Within HSE12, CuAl2O4 [Fd-3m] is found to have a total magnetic moment per atom of 0.1 μ_B/atom.
Within LAK, rhombohedral LiFeO3 [R-3] is found to have a total magnetic moment per atom of 0.0 μ_B/atom.
Within DFT (PBEsol), RuCo4NiGa2 [R-3m] (on the lattice of RuCo4NiAl2) is found to have a total magnetic moment per atom of 0.9 μ_B/atom.
Within DFT (PBEsol), tetragonal CrPd8 [I4/mmm] (spins antiparallel between neighbouring (001) planes) is found to have a total magnetic moment per atom of 0.0 μ_B/atom.
tetragonal BaSrMnO4 [I4mm] was studied in DFT (PBEsol), where its total magnetic moment per atom equals 0.0 μ_B/atom.
Within r2SCAN meta-GGA, tetragonal FeCo8 [I4/mmm] (under uniaxial strain of -1.6% in the [100] direction) is found to have a total magnetic moment per atom of 1.9 μ_B/atom.
Within DFT-LDA, trigonal HfVS2Se2 [P-3m1] is found to have a total magnetic moment per atom of 0.1 μ_B/atom.
orthorhombic CoPt3Ni4 [Imm2] was studied in HISS, where its total magnetic moment per atom equals 0.8 μ_B/atom.
tetragonal PuB6 [P4/mmm] was studied in HSE06 hybrid DFT, where its total magnetic moment per atom equals 0.0 μ_B/atom.
L12 Fe3Ga [Pm-3m] (under uniaxial strain of +1.5% in the [111] direction) was studied in PBEsol+SOC, where its total magnetic moment per atom equals 1.7 μ_B/atom.
1T-VSe2 [P-3m1] (pressurized to 0.5 GPa) was studied in HISS, where its total magnetic moment per atom equals 0.4 μ_B/atom.
Within DFT (PBEsol), rhombohedral Sc4IrCoAu2 [R-3m] is found to have a total magnetic moment per atom of 0.1 μ_B/atom.
Within DFT-LDA, hexagonal V6NiBi2 [P-62m] (with the lattice vectors of Ti6NiBi2) is found to have a total magnetic moment per atom of 0.0 μ_B/atom.
trigonal Mn3NbZn8 [P3m1] (pressurized to 10 GPa) was studied in vdW-DF2 (remark: doubtful: the result may owe much to the strain of another method's geometry), where its total magnetic moment per atom equals 0.6 μ_B/atom.
tetragonal MnPd [P4/mmm] (pressurized to 12 GPa) was studied in PBEsol+SOC (remark: not the ground state), where its total magnetic moment per atom equals 2.1 μ_B/atom.
Within DFT-LDA, tetragonal Li4MnTe4 [I-42m] is found to have a total magnetic moment per atom of 0.3 μ_B/atom.
TiZrVTe6 [Cm] (+1.6% biaxial strain in the (001) plane, other dimensions held) was studied in MS-PBEl, where its total magnetic moment per atom equals 0.2 μ_B/atom.
Within r2SCAN+rVV10, trigonal Mo3S2Te4 [P3m1] (with the lattice vectors of Sn3S2Te4) is found to have a total magnetic moment per atom of 0.7 μ_B/atom.
Fe2Sb3 [R-3c] was studied in rVV10, where its total magnetic moment per atom equals 0.3 μ_B/atom.
monoclinic CoPdNi4 [C2/m] (uniaxial strain ∥ [100]: +3%, transverse dimensions constant) was studied in r2SCAN meta-GGA, where its total magnetic moment per atom equals 0.9 μ_B/atom.
orthorhombic MnRu8Pt2Pd [Amm2] was studied in r2SCAN meta-GGA (remark: not the ground state), where its total magnetic moment per atom equals 0.2 μ_B/atom.
Within optB88-vdW, Cs2NaTiCl6 [Fm-3m] (at 6 GPa) is found to have a total magnetic moment per atom of 0.1 μ_B/atom.
Within DFT (PBEsol), MnTe [I4/m] is found to have a total magnetic moment per atom of 1.3 μ_B/atom.
Within PBEsol+U, a 2D slab of NpSO5 (+1.2% in-plane biaxial strain) is found to have a total magnetic moment per atom of 0.1 μ_B/atom.
cubic Ru3Ge [Pm-3m] was studied in r2SCAN+SOC, where its total magnetic moment per atom equals 0.9 μ_B/atom.
half-Heusler NiMnSb [F-43m] (+2.25% biaxial strain in the (001) plane, other dimensions held) was studied in DFT-LDA, where its total magnetic moment per atom equals 1.3 μ_B/atom. When unstrained NiMnSb (C1b, F-43m) is measured, the saturation moment per atom is 1.28 μB.
tetragonal Ti3Cr2C2N3 [I4mm] (with the lattice vectors of Zr3Cr2C2N3) was studied in r2SCAN meta-GGA, where its total magnetic moment per atom equals 0.6 μ_B/atom.
Within rVV10, MnPt2Al [Cmmm] (+3% biaxial strain in the (010) plane) (remark: not the ground state) is found to have a total magnetic moment per atom of 1.1 μ_B/atom.
Within rev-vdW-DF2, Re3Se2Te4 [P-6m2] is found to have a total magnetic moment per atom of 0.1 μ_B/atom.
tetragonal Fe2PdB2 [P4/mbm] was studied in PBEsol+SOC, where its total magnetic moment per atom equals 0.7 μ_B/atom.
tetragonal Mn13CoIr2 [P4/mmm] was studied in HSE03 (remark: doubtful: it relaxed to a cell whose proportions differ from the given one's by over 8%), where its total magnetic moment per atom equals 3.6 μ_B/atom.
Within r2SCAN meta-GGA, orthorhombic Co3PdPt2 [Amm2] (in the ferromagnetic phase) is found to have a total magnetic moment per atom of 1.2 μ_B/atom.